Calculated properties

| crystal | symmetry | system | theory | remark | result |
|---|---|---|---|---|---|
| dissociative attachment process e + SnF2(NH2)2 → F + SnF(NH2)2⁻ in the gas phase | - | - | ωB97M-V//ωB97X-D3(BJ) | not checked against measurements | reaction threshold energy from thermochemistry at 0 K 2.29 eV |
| polar orthorhombic (Pca21) ZrO2 with Ce on 6.25% of the cation sites | - | (111) film at -2% biaxial strain, one quasi-random Zr30Ce2O64 cell | r2SCAN+rVV10 | not checked against measurements | unit-cell dimension a 5.237 Å; b 5.058 Å; lattice constant c 5.086 Å |
| epitaxial Co strained to the in-plane lattice of Al(100) | - | - | PBEsol | the same calculation in r2SCAN+rVV10 missed its lab check on wetting; a layer relaxed to another structure in this method | formation energy per atom of monolayer 1 relative to the unstrained bulk metal (negative = wetting) 0.57 eV; per-atom energy of added monolayer 2 with the unstrained bulk metal as zero 0.07 eV; Δγ = (EML/sub − E_sub − N E_bulk)/A 1.13 J/m^2; first-layer binding energy per atom with respect to isolated gas-phase atoms (positive if bound) 5.25 eV; subsurface burial energy of the first monolayer, per atom (negative if burial is favored) -1.61 eV |
| dissociation of adsorbed H2 into 2 H adatoms on Rh(111) at an acetylacetonate coverage of 2.5 nm⁻² | - | 1.57 nm² cell, acac: acetylacetonate | harmonic transition-state theory on RPBE//rev-vdW-DF2 | - | log10(k1/s⁻¹), forward step, T = 200 °C 13.0; log10(k1/s⁻¹), forward step, T = 300 °C 13.1; log10(k1/s⁻¹), forward step, T = 400 °C 13.1; log10(k_rev/s⁻¹) at 300 °C, per site at unit coverages 8.1; base-10 logarithm of the reaction probability per incident gas molecule at 300 °C, if not blocked by the layer -1.7 |
| Co_2 on clean MgO(100) | - | lowest form found, unreacted with the surface | PBEsol | the same calculation in r2SCAN+rVV10 missed its lab check | energy gain per atom on clustering of isolated adatoms (positive if clustering is favorable) 1.12 eV; adatom detachment energy (one atom, final state an isolated adatom) 2.24 eV; ΔE per atom relative to bulk metal 3.15 eV; average binding energy per atom of the supported cluster, free-atom reference (positive = bound) 2.67 eV |
| amorphous In-Ga-Zn-O (In:Ga:Zn = 3:1:1) | - | In atom (bonded to 5 O; to 6 O without the defect; 2.63 Å from the defect) at an O vacancy (charge 0; the missing O was bonded to 3 In; nearest metals In at 1.7 Å, In at 2.0 Å, In at 2.6 Å, Zn at 3.3 Å and In at 3.6 Å) | r²SCAN | not checked against measurements; a learned potential made the glass; with the core hole its sign may differ | In 1s XPS binding energy shift (initial-state approximation) referenced to the mean of all In sites in the defect-free film 0.42 eV; In 1s binding energy shift without final-state effects, relative to the same atom in the absence of the defect 0.12 eV |
| SiTa2 | I4/mcm | 0.2 at.% excess Ta | RPBE + transition-state theory with r2SCAN vibrations | the same calculation in r2SCAN missed its lab check on diffusion in compounds; a lower path may exist | diffusion activation energy Q of Si in the c direction at 300 °C (net atomic transport, not tracer) 1.76 eV; lg D of Si parallel to c at 100 °C, mass-transport diffusivity rather than tracer diffusivity, D in cm² s⁻¹ -26.4; lg D of Si parallel to c at 300 °C, mass-transport diffusivity rather than tracer diffusivity, D in cm² s⁻¹ -18.2; lg D of Si parallel to c at 400 °C, mass-transport diffusivity rather than tracer diffusivity, D in cm² s⁻¹ -15.9 |
| a-Al2O3 slab with 7.2 surface OH per nm² | - | reaction O-H* + Ru(EtCp)2 → O-Ru(EtCp)* + EtCpH (Ru(EtCp)2 = bis(ethylcyclopentadienyl)ruthenium) at a full inhibitor layer of bis(dimethylamino)dimethylsilane (bound by SiMe2(NMe2)2 + H* → SiC4H12N* + C2H7N; 1.8 per nm²), 1.11 nm² cell, gas at 10 Pa | transition-state theory on ωB97M-V//r2SCAN+rVV10 | not checked against measurements; one patch of a glass that a learned potential made; the slab has a lower form; with estimated vibrations | log10 of the net rate per site in s⁻¹ at 150 °C, ignoring competing reactions -37.6; log10 of the net rate per site in s⁻¹ at 250 °C, ignoring competing reactions -30.9; log10 of the net rate per site in s⁻¹ at 350 °C, ignoring competing reactions -26.3 |